Simulation summary

Pca2₁ ZrO2 with La on 6.25% and Ta on 6.25% of the cation sites, zero external stress, one Zr28La2Ta2O64 SQS supercell, one domain, index 1 for the long axis and 3 for the polar axis, pointing along P relative to fluorite
functional: HSE06
remark: not checked against measurements
piezoelectric coefficient e33: -1.59 C/m²
piezoelectric coefficient e31: -2.40 C/m²
piezoelectric coefficient e32: -1.78 C/m²
piezoelectric coefficient e15: -0.37 C/m²
piezoelectric coefficient e24: 0.67 C/m²

lanthanum- and aluminum-doped Pca2_1 ZrO2 with the two dopants on 6.25% and 6.25% of the cation sites respectively and 3.12% of the O sites vacant for charge compensation, zero external stress, one Zr28La2Al2O62 SQS supercell, one domain, index 1 for the long axis and 3 for the polar axis, pointing along P relative to fluorite
functional: HSE06
remark: not checked against measurements; the polar phase is strongly distorted
piezoelectric coefficient e33: -1.15 C/m²
piezoelectric coefficient e31: 0.34 C/m²
piezoelectric coefficient e32: -2.66 C/m²
piezoelectric coefficient e15: 0.00 C/m²
piezoelectric coefficient e24: 1.01 C/m²

w-AlN:Gd with Gd at 8.33% of cation sites, single-domain (0001) epitaxial film, +1% biaxial strain, alloy modeled by one Al44Gd4N48 SQS
functional: LDA
remark: not checked against measurements
piezoelectric coefficient e33: 2.00 C/m²
piezoelectric coefficient e31: -0.66 C/m²
piezoelectric coefficient e15: -0.31 C/m²
thin-film piezoelectric stress constant e31,f (clamped): -1.45 C/m²

aluminum- and silicon-doped Pca2_1 HfO2 with the two dopants on 12.5% and 6.25% of the cation sites respectively and 3.12% of the O sites vacant for charge compensation, zero external stress, one Hf26Al4Si2O62 SQS supercell, one domain, index 1 for the long axis and 3 for the polar axis, pointing along P relative to fluorite
functional: r2SCAN
remark: not checked against measurements
piezoelectric coefficient e33: -1.53 C/m²
piezoelectric coefficient e31: -1.45 C/m²
piezoelectric coefficient e32: -1.40 C/m²
piezoelectric coefficient e15: -0.40 C/m²
piezoelectric coefficient e24: 0.83 C/m²

ferroelectric Pca21-phase HfO2 with uncompensated V_O (1.56% of O sites), 0% biaxially strained single-domain (001) film, Hf32O63 cell, axes 1 and 3 along the long axis and the fluorite-referenced polarization, respectively
functional: LDA
remark: not checked against measurements
piezoelectric coefficient e33: -1.60 C/m²
piezoelectric coefficient e31: -1.20 C/m²
piezoelectric coefficient e32: -1.35 C/m²
piezoelectric coefficient e15: -0.15 C/m²
piezoelectric coefficient e24: 0.71 C/m²

wurtzite Al0.75Sc0.25N with Ga on 25% of the cation sites, stress-free, one quasi-random Al24Sc12Ga12N48 cell, single domain
functional: LDA
remark: not checked against measurements
piezoelectric coefficient e33: 2.07 C/m²
piezoelectric coefficient e31: -0.70 C/m²
piezoelectric coefficient e15: -0.31 C/m²
thin-film piezoelectric stress constant e31,f (clamped): -1.78 C/m²

polar orthorhombic (Pca21) ZrO2 with Ba on 6.25% of the cation sites and compensating vacancies on 3.12% of the O sites, (111) film at -2% biaxial strain, one quasi-random Zr30Ba2O62 cell, single domain, axis 1 the long one and 3 along the polarization as counted from fluorite
functional: r2SCAN+rVV10
remark: not checked against measurements
piezoelectric coefficient e33: -2.88 C/m²
piezoelectric coefficient e31: -1.64 C/m²
piezoelectric coefficient e32: -3.01 C/m²
piezoelectric coefficient e15: -0.39 C/m²
piezoelectric coefficient e24: 0.53 C/m²

magnesium- and zirconium-codoped wurtzite Al0.75Sc0.25N, with 2.08% and 2.08% of cation sites occupied, respectively, stress-free, Al34Sc12ZrMgN48 SQS supercell, one configuration, monodomain
functional: LDA
remark: not checked against measurements
piezoelectric coefficient e33: 2.52 C/m²
piezoelectric coefficient e31: -0.78 C/m²
piezoelectric coefficient e15: -0.30 C/m²
thin-film piezoelectric stress constant e31,f (clamped): -2.33 C/m²

wurtzite GaN with Mg on 8.33% of the cation sites and Ti on 8.33% of the cation sites, (0001) film at 0% biaxial strain, one quasi-random Ga40Mg4Ti4N48 cell, single domain
functional: PBEsol
remark: not checked against measurements
piezoelectric coefficient e33: 0.97 C/m²
piezoelectric coefficient e31: -0.43 C/m²
piezoelectric coefficient e15: -0.26 C/m²
thin-film piezoelectric stress constant e31,f (clamped): -0.73 C/m²

wurtzite Al0.67Sc0.33N with Zn on 2.08% of the cation sites and Ti on 2.08% of the cation sites, stress-free, one quasi-random Al30Sc16TiZnN48 cell, single domain
functional: HSE06
remark: not checked against measurements
piezoelectric coefficient e33: 2.65 C/m²
piezoelectric coefficient e31: -0.70 C/m²
piezoelectric coefficient e15: -0.22 C/m²
thin-film piezoelectric stress constant e31,f (clamped): -2.49 C/m²

cation-deficient wurtzite Al0.67Sc0.33N with 6.25% of cation sites vacant to compensate Hf on 18.8% of cation sites, stress-free, Al20Sc16Hf9N48 SQS supercell, one configuration, monodomain
functional: r2SCAN
remark: not checked against measurements
piezoelectric coefficient e33: 4.67 C/m²
piezoelectric coefficient e31: -0.80 C/m²
piezoelectric coefficient e15: -0.04 C/m²
thin-film piezoelectric stress constant e31,f (clamped): -5.50 C/m²

polar Pca2₁ HfO2 containing Sr on 3.12% of cation sites together with compensating O-site vacancies on 1.56% of O sites, (111) thin film under -2% epitaxial strain, equal biaxial, one Hf31SrO63 SQS supercell, single-domain, Cartesian 1 along the longest lattice vector of the polar cell, 3 along +P with fluorite as the zero of polarization
functional: r2SCAN
remark: not checked against measurements
piezoelectric coefficient e33: -1.61 C/m²
piezoelectric coefficient e31: -1.35 C/m²
piezoelectric coefficient e32: -1.65 C/m²
piezoelectric coefficient e15: -0.19 C/m²
piezoelectric coefficient e24: 0.61 C/m²

aluminum- and gadolinium-doped Pca2_1 ZrO2 with the two dopants on 3.12% and 3.12% of the cation sites respectively and 1.56% of the O sites vacant for charge compensation, zero external stress, one Zr30AlGdO63 SQS supercell, one domain, index 1 for the long axis and 3 for the polar axis, pointing along P relative to fluorite
functional: HSE06
remark: not checked against measurements
piezoelectric coefficient e33: -1.43 C/m²
piezoelectric coefficient e31: -2.01 C/m²
piezoelectric coefficient e32: -1.66 C/m²
piezoelectric coefficient e15: -0.28 C/m²
piezoelectric coefficient e24: 0.73 C/m²

Pca2₁ HfO2 with La on 6.25% and Ta on 6.25% of the cation sites, (001) thin film under 0% epitaxial strain, equal biaxial, one Hf28La2Ta2O64 SQS supercell, single-domain, Cartesian 1 along the longest lattice vector of the polar cell, 3 along +P with fluorite as the zero of polarization
functional: PBEsol
remark: not checked against measurements
piezoelectric coefficient e33: -1.47 C/m²
piezoelectric coefficient e31: -1.75 C/m²
piezoelectric coefficient e32: -1.38 C/m²
piezoelectric coefficient e15: -0.24 C/m²
piezoelectric coefficient e24: 0.71 C/m²

yttrium- and gallium-doped Pca2_1 Hf0.5Zr0.5O2 with the two dopants on 3.12% and 3.12% of the cation sites respectively and 1.56% of the O sites vacant for charge compensation, zero external stress, one Hf15Zr15YGaO63 SQS supercell, one domain, index 1 for the long axis and 3 for the polar axis, pointing along P relative to fluorite
functional: r2SCAN+rVV10
remark: not checked against measurements
piezoelectric coefficient e33: -1.26 C/m²
piezoelectric coefficient e31: -1.25 C/m²
piezoelectric coefficient e32: -1.45 C/m²
piezoelectric coefficient e15: -0.15 C/m²
piezoelectric coefficient e24: 0.74 C/m²

polar Pca2₁ Hf0.5Zr0.5O2 containing Bi on 18.8% of cation sites together with compensating O-site vacancies on 4.69% of O sites, zero external stress, one Hf13Zr13Bi6O61 SQS supercell, one domain, index 1 for the long axis and 3 for the polar axis, pointing along P relative to fluorite
functional: LDA
remark: not checked against measurements; the polar phase is strongly distorted
piezoelectric coefficient e33: -0.40 C/m²
piezoelectric coefficient e31: -0.54 C/m²
piezoelectric coefficient e32: -1.27 C/m²
piezoelectric coefficient e15: -0.07 C/m²
piezoelectric coefficient e24: 0.62 C/m²

wurtzite Al0.67Sc0.33N with Ga on 8.33% of the cation sites, (0001) film at +1% biaxial strain, one quasi-random Al28Sc16Ga4N48 cell, single domain
functional: r2SCAN
remark: not checked against measurements
piezoelectric coefficient e33: 2.72 C/m²
piezoelectric coefficient e31: -0.67 C/m²
piezoelectric coefficient e15: -0.17 C/m²
thin-film piezoelectric stress constant e31,f (clamped): -2.50 C/m²

Pca2₁ HfO2 with Mg on 6.25% and Ta on 12.5% of the cation sites, zero external stress, one Hf26Ta4Mg2O64 SQS supercell, one domain, index 1 for the long axis and 3 for the polar axis, pointing along P relative to fluorite
functional: r2SCAN+rVV10
remark: not checked against measurements
piezoelectric coefficient e33: -1.47 C/m²
piezoelectric coefficient e31: -2.02 C/m²
piezoelectric coefficient e32: -1.55 C/m²
piezoelectric coefficient e15: -0.28 C/m²
piezoelectric coefficient e24: 0.61 C/m²

magnesium- and zirconium-codoped wurtzite GaN, with 16.7% and 16.7% of cation sites occupied, respectively, single-domain (0001) epitaxial film, 0% biaxial strain, alloy modeled by one Ga32Mg8Zr8N48 SQS
functional: PBEsol
remark: not checked against measurements
piezoelectric coefficient e33: 1.79 C/m²
piezoelectric coefficient e31: -0.51 C/m²
piezoelectric coefficient e15: -0.29 C/m²
thin-film piezoelectric stress constant e31,f (clamped): -1.35 C/m²

magnesium- and silicon-codoped wurtzite GaN, with 16.7% and 16.7% of cation sites occupied, respectively, single-domain (0001) epitaxial film, -2% biaxial strain, alloy modeled by one Ga32Mg8Si8N48 SQS
functional: PBEsol
remark: not checked against measurements
piezoelectric coefficient e33: 0.63 C/m²
piezoelectric coefficient e31: -0.63 C/m²
piezoelectric coefficient e15: -0.43 C/m²
thin-film piezoelectric stress constant e31,f (clamped): -0.80 C/m²

wurtzite GaN with substitutional Mg (2.08% of cations) and substitutional O (2.08% of anions), stress-free, Ga47MgN47O SQS supercell, one configuration, monodomain
functional: HSE06
remark: not checked against measurements
piezoelectric coefficient e33: 0.79 C/m²
piezoelectric coefficient e31: -0.43 C/m²
piezoelectric coefficient e15: -0.30 C/m²
thin-film piezoelectric stress constant e31,f (clamped): -0.62 C/m²

wurtzite Al0.75Sc0.25N with Y on 2.08% of the cation sites, stress-free, one quasi-random Al35Sc12YN48 cell, single domain
functional: HSE06
remark: not checked against measurements
piezoelectric coefficient e33: 2.25 C/m²
piezoelectric coefficient e31: -0.71 C/m²
piezoelectric coefficient e15: -0.29 C/m²
thin-film piezoelectric stress constant e31,f (clamped): -1.90 C/m²

w-Al0.67Sc0.33N:Lu with Lu at 12.5% of cation sites, stress-free, Al26Sc16Lu6N48 SQS supercell, one configuration, monodomain
functional: LDA
remark: not checked against measurements
piezoelectric coefficient e33: 3.45 C/m²
piezoelectric coefficient e31: -0.91 C/m²
piezoelectric coefficient e15: -0.19 C/m²
thin-film piezoelectric stress constant e31,f (clamped): -4.14 C/m²

wurtzite AlN with Li on 12.5% of the cation sites and Ta on 12.5% of the cation sites, stress-free, one quasi-random Al36Li6Ta6N48 cell, single domain
functional: HSE06
remark: not checked against measurements
piezoelectric coefficient e33: 1.90 C/m²
piezoelectric coefficient e31: -0.66 C/m²
piezoelectric coefficient e15: -0.20 C/m²
thin-film piezoelectric stress constant e31,f (clamped): -1.74 C/m²

cation-deficient wurtzite Al0.75Sc0.25N with 2.08% of cation sites vacant to compensate Si on 6.25% of cation sites, single-domain (0001) epitaxial film, +2% biaxial strain, alloy modeled by one Al32Sc12Si3N48 SQS
functional: r2SCAN+rVV10
remark: not checked against measurements
piezoelectric coefficient e33: 2.85 C/m²
piezoelectric coefficient e31: -0.50 C/m²
piezoelectric coefficient e15: -0.13 C/m²
thin-film piezoelectric stress constant e31,f (clamped): -2.21 C/m²

wurtzite-structure AlN alloyed with In at 8.33% cation-site occupancy, In atoms filling entire columns along c, variable-cell relaxation to zero stress, Al44In4N48 supercell, single-domain state
functional: HSE06
remark: not checked against measurements
piezoelectric coefficient e33: 1.44 C/m²
piezoelectric coefficient e31: -0.60 C/m²
piezoelectric coefficient e15: -0.34 C/m²
thin-film piezoelectric stress constant e31,f (clamped): -1.01 C/m²

w-Al0.75Sc0.25N:In with In at 2.08% of cation sites, stress-free, Al35Sc12InN48 SQS supercell, one configuration, monodomain
functional: LDA
remark: not checked against measurements
piezoelectric coefficient e33: 2.38 C/m²
piezoelectric coefficient e31: -0.76 C/m²
piezoelectric coefficient e15: -0.31 C/m²
thin-film piezoelectric stress constant e31,f (clamped): -2.13 C/m²

polar Pca2₁ Hf0.5Zr0.5O2 containing Al on 6.25% of cation sites together with compensating O-site vacancies on 1.56% of O sites, (111) thin film under -1% epitaxial strain, equal biaxial, one Hf15Zr15Al2O63 SQS supercell, single-domain, Cartesian 1 along the longest lattice vector of the polar cell, 3 along +P with fluorite as the zero of polarization
functional: PBEsol
remark: not checked against measurements
piezoelectric coefficient e33: -1.77 C/m²
piezoelectric coefficient e31: -1.42 C/m²
piezoelectric coefficient e32: -1.81 C/m²
piezoelectric coefficient e15: -0.21 C/m²
piezoelectric coefficient e24: 0.87 C/m²

wurtzite GaN with Ca on 16.7% of the cation sites and Ta on 8.33% of the cation sites, stress-free, one quasi-random Ga36Ca8Ta4N48 cell, single domain
functional: LDA
remark: not checked against measurements
piezoelectric coefficient e33: 1.16 C/m²
piezoelectric coefficient e31: -0.47 C/m²
piezoelectric coefficient e15: -0.33 C/m²
thin-film piezoelectric stress constant e31,f (clamped): -0.98 C/m²

wurtzite GaN with Mg on 4.17% of the cation sites and Sn on 4.17% of the cation sites, stress-free, one quasi-random Ga44Mg2Sn2N48 cell, single domain
functional: PBEsol
remark: not checked against measurements
piezoelectric coefficient e33: 0.82 C/m²
piezoelectric coefficient e31: -0.45 C/m²
piezoelectric coefficient e15: -0.31 C/m²
thin-film piezoelectric stress constant e31,f (clamped): -0.66 C/m²

Hf0.5Zr0.5O2:Ge (polar orthorhombic, Pca2_1) with Ge on 3.12% of cation sites and 1.56% of O sites vacant, the vacancies uncompensated, zero external stress, one Zr16Hf15GeO63 SQS supercell, one domain, index 1 for the long axis and 3 for the polar axis, pointing along P relative to fluorite
functional: HSE06
remark: not checked against measurements
piezoelectric coefficient e33: -1.36 C/m²
piezoelectric coefficient e31: -1.86 C/m²
piezoelectric coefficient e32: -1.59 C/m²
piezoelectric coefficient e15: -0.39 C/m²
piezoelectric coefficient e24: 0.58 C/m²

wurtzite Al0.67Sc0.33N with substitutional Ti (8.33% of cations) and substitutional C (8.33% of anions), stress-free, Al28Sc16Ti4C4N44 SQS supercell, one configuration, monodomain
functional: r2SCAN
remark: not checked against measurements
piezoelectric coefficient e33: 2.79 C/m²
piezoelectric coefficient e31: -0.71 C/m²
piezoelectric coefficient e15: -0.17 C/m²
thin-film piezoelectric stress constant e31,f (clamped): -2.68 C/m²